lead diffusion via the Si⁰–Si²⁺–O pathway at a rough SiO2/Si(001) interface (entry 26: d(Si–Si) = 2.38 Å, ∠Si–O–Si = 142°) by PET-MAD (a learned potential) → E_f (relative to the atom in c-Si) 1.11 eV, reaction energy ΔE for the diffusion step -0.604 eV
C-doped Cu Σ5(310) GB (interstitial site 1) by PET-MAD (a learned potential) → mean segregation energy ΔE_seg per point defect -0.598 eV, grain boundary excess energy 0.471 J/m^2, volume expansion per unit boundary area 0.434 Å
C hopping along C(for Si³⁺)-C(for O)-C(for Si⁴⁺) at a Si(111)/SiO2 interface, model A (across 39: Si-O-Si 158°) by PET-MAD (a learned potential) → reaction energy ΔE for the diffusion step 0.000 eV, migration barrier 2.59 eV
O/Nb(110) at -2.5% strain by the mean of r²SCAN and BEEF-vdW → Ead of O at 1/4 ML coverage -4.62 eV, incremental adsorption energy of O from 1/4 to 1/2 ML coverage -4.41 eV, differential O chemisorption energy (1/2 → 1 ML) -3.64 eV, Δφ(θ = 1/4 ML) -0.02 eV, frequency of the oxygen vibration normal to the surface at 1/4 ML coverage 475 cm⁻¹, energy to exchange the top two layers with adsorbed oxygen 0.00 eV atom⁻¹
C for Si in the film (site 11, with 9 Ti as neighbours) at a contact of amorphous Ti0.62Si0.38 on Si, sample 4 by r2SCAN → dopant-induced volume change ΔV -0.213 Å³, residual energy following removal of the dopant impurity -0.0014 eV, magnitude of the irreversible volume change left after dopant removal 0.29 Å³
germanium diffusion via O–Si⁴⁺–O around site 20 in the -5.0%-strained SiO2/Si(110) interface model D (∠Si–O–Si = 140° and 144°) by HSE06 → E_f (relative to the atom in c-Si) 5.27 eV, reaction energy ΔE for the diffusion step -1.19 eV, migration barrier 0 eV
O on Ru(0001) exposed to 30 L O2 at 200 K by kinetic Monte Carlo on BEEF-vdW (VASP) → oxygen surface coverage 0.77 ML
reaction HF + H3Si–OSiH3 → products by OrbMol (a learned potential, on PBE0 structures) → ΔE‡ 0.789 eV, energy of reaction (ΔrE) -0.204 eV
Pb hopping along O-Ge(for Si⁴⁺)-O at a Si(110)/SiO2 interface, model D (around 32: Si-O-Si 158° and 128°) by PET-MAD (a learned potential) → E_f (relative to the atom in c-Si) 0.663 eV, migration barrier 0.217 eV
sample 11 of the contact of amorphous Ti0.50Si0.50 on silicon with Si replaced by Ga at plane 3, site 1 (4 Si neighbours) by r2SCAN → dopant-induced volume change ΔV -0.156 Å³, residual energy following removal of the dopant impurity 0.00052 eV, magnitude of the irreversible volume change left after dopant removal 0.20 Å³
the insertion of Al(CH3) into H3Si-SiH3 by MP2 (PySCF) → insertion barrier relative to separated reactants 84.24 kJ/mol, reaction energy ΔE -113.12 kJ/mol, ET − ES of the attacking species 186.20 kJ/mol
As_Ge substitutional defect with 2 Ti, 2 Ge and 2 Si neighbours in the a-Ti0.50(Si,Ge)0.50 contact layer on Si0.5Ge0.5 (site 5 of sample 11) by a tunnelling model on r²SCAN (VASP, relaxed) → log10(contact resistivity in ohm-cm²) -8.82
(10-11) grain boundary in ruthenium with carbon occupying interstitial position 2 by PET-MAD (a learned potential) → mean segregation energy ΔE_seg per point defect -0.602 eV, volume expansion per unit boundary area 0.443 Å
sample 2 of the contact of amorphous Co0.50Si0.50 on silicon with Si replaced by Ga at plane 4, site 2 (4 Si neighbours) by a tunnelling model on HSE06 + spin-orbit coupling → log10(contact resistivity in ohm-cm²) -9.40
sample 4 of Si0.5Ge0.5 contacted by amorphous Ti0.50(Si,Ge)0.50 with the Si atom at site 1 of plane 3 (adjacent to 3 Ge and 1 Si) replaced by In by a tunnelling model on r²SCAN (VASP, relaxed, spin orbit: False) → log10(contact resistivity in ohm-cm²) -9.23
amorphous Ti0.50(Si,Ge)0.50 contact to Si0.5Ge0.5 with Si replaced by S at film site 23 (neighbouring atoms 7 Ti, 1 Ge and 1 Si, wide sample 3) by a tunnelling model on r²SCAN (VASP, relaxed) → log10(contact resistivity in ohm-cm²) -8.98